First-principles data

compound  symmetry  functional  volume [Å3/atom]
Rb2CoH5  Cmcm  r2SCAN  16.1